Simulation summary

| Compound | System | Method | Remark | Reaction ZPE change, ΔZPE_rxn (separated products minus separated reactants) [eV] |
|---|---|---|---|---|
| Si(100)-(2×1) slab fully H-capped at the dimers, one H per dimer atom | etch step (*Si)2(*SiH)SiH + Br2(g) → (*Si)2(*SiH)SiBr + HBr(g) (Br2 replacing H), 1.18 nm² cell | r²SCAN+rVV10 | other bonds change too | -0.04 |